{"compound": "indium monophosphide (InP)", "space_group": "F-43m", "system": "ordered alloy formed by replacing 1 out of every 8 P atoms with N, charge-neutral In₈P₇N cell with F-43m symmetry, under [111] uniaxial tensile stress, remaining stresses zero", "method": "r²SCAN", "lateral strain normal to both the tensile axis and [1-10] at 1% elongation [%]": -0.2, "lateral strain normal to both the tensile axis and [1-10] at 2.5% elongation [%]": -0.6, "lateral strain normal to both the tensile axis and [1-10] at 5% elongation [%]": -1.0, "lateral strain normal to both the tensile axis and [1-10] at 7.5% elongation [%]": -1.5, "lateral strain normal to both the tensile axis and [1-10] at 8.8% elongation [%]": -1.6, "lateral strain normal to both the tensile axis and [1-10] at 10% elongation [%]": -1.7}
{"compound": "vanadium(IV) carbide (VC)", "space_group": "Fm-3m", "system": "under [100] uniaxial tensile stress", "method": "r²SCAN", "remark": "past the first instability in r2SCAN", "transverse strain along [010] at 20% tensile strain [%]": -2.6, "transverse strain along [010] at 22.5% tensile strain [%]": -2.9}
{"compound": "Mo", "space_group": "Im-3m", "system": "ordered alloy with Al on 1 of 16 Mo sites, neutral Mo15Al cell of symmetry Pm-3m, in tension along [100], other stresses relaxed", "method": "r²SCAN", "lateral strain normal to both the tensile axis and [010] at 13.6% elongation [%]": -3.8, "lateral strain normal to both the tensile axis and [010] at 15% elongation [%]": -4.4, "lateral strain normal to both the tensile axis and [010] at 17.5% elongation [%]": -5.4}
{"compound": "Si", "space_group": "P63/mmc", "system": "hexagonal-diamond structure, in tension along [0001], other stresses relaxed", "method": "r²SCAN", "transverse strain along [2-1-10] at 1% tensile strain [%]": -0.1, "transverse strain along [2-1-10] at 2.5% tensile strain [%]": -0.3, "transverse strain along [2-1-10] at 5% tensile strain [%]": -0.6, "transverse strain along [2-1-10] at 7.5% tensile strain [%]": -0.8, "transverse strain along [2-1-10] at 10% tensile strain [%]": -1.0, "transverse strain along [2-1-10] at 12.5% tensile strain [%]": -1.1}
{"compound": "gallium monoarsenide (GaAs)", "space_group": "F-43m", "system": "ordered alloy formed by replacing 1 out of every 8 As atoms with Se, charge-neutral Ga₈As₇Se cell with F-43m symmetry, under [111] uniaxial tensile stress, remaining stresses zero", "method": "r²SCAN", "transverse strain along [1-10] at 1% tensile strain [%]": -0.3, "transverse strain along [1-10] at 2.5% tensile strain [%]": -0.6, "transverse strain along [1-10] at 5% tensile strain [%]": -1.1, "transverse strain along [1-10] at 7.5% tensile strain [%]": -1.5, "transverse strain along [1-10] at 10% tensile strain [%]": -1.8, "transverse strain along [1-10] at 12.5% tensile strain [%]": -2.0}
{"compound": "Rh₂Si", "space_group": "Pnma", "system": "isostructural with Co₂Si, axes chosen so that b < a < c, pulled parallel to [100], only the axial stress nonzero", "method": "r²SCAN", "lateral strain normal to both the tensile axis and [010] at 15% elongation [%]": -5.2, "lateral strain normal to both the tensile axis and [010] at 17.5% elongation [%]": -5.8, "lateral strain normal to both the tensile axis and [010] at 18.8% elongation [%]": -6.1, "lateral strain normal to both the tensile axis and [010] at 20% elongation [%]": -6.5, "lateral strain normal to both the tensile axis and [010] at 22.5% elongation [%]": -7.1}
{"compound": "beryllium telluride (BeTe)", "space_group": "F-43m", "system": "under [100] uniaxial tensile stress", "method": "r²SCAN", "remark": "past the first instability in r2SCAN", "lateral strain normal to both the tensile axis and [010] at 45% elongation [%]": -3.1, "lateral strain normal to both the tensile axis and [010] at 47.5% elongation [%]": -3.2, "lateral strain normal to both the tensile axis and [010] at 50% elongation [%]": -3.2, "lateral strain normal to both the tensile axis and [010] at 52.5% elongation [%]": -3.7}